Simulation summary

Compound	Symmetry	Functional	σ_abs/V for a small spherical nanoparticle in water at λ = 400–700 nm [μm²/μm³]	σ_abs/V for a small spherical nanoparticle in water at λ = 700–1350 nm [μm²/μm³]
HoPtGe	Pnma, #62	r²SCAN	16	7.8
Cr₂FeB₂	Immm, #71	r²SCAN	10	3.9
AgInGa	F-43m	r²SCAN	6.3	3.1
ZrNi2ZnAl4	I4/mmm	r²SCAN	12	7.2
Ca₄Ag₃Bi₈	P4̄m2, #115	r2SCAN+rVV10	27	3.6
Sc₄Pt₂Sn	P6₃/mmc, #194	r²SCAN	19	6.7
Ba₂RhAuGa	P4/nmm, #129	r²SCAN	36	7.2
La₃Pd₄Al₂	C2/m, #12	r²SCAN	23	5.4
ordered Mg₁.₅Hg₀.₅Pt	P4/mmm, #123	r²SCAN	18	2.7
Cu2Au5Si	Cmcm	r²SCAN	20	3.3
ZrMoP	Pnma, #62	r²SCAN	12	5.8
VFeRh₂	I4/mmm, #139	r²SCAN	7.9	2.9
Ru₂VGe	P4/mmm, #123	r²SCAN	7.5	2.3
Mg₂Ag₂Ga	C2/m, #12	r²SCAN	11	3.4
V₂CSb	P6₃/mmc, #194	r²SCAN	16	4.3
Hf₃Te₄	C2/m, #12	r2SCAN+rVV10	11	10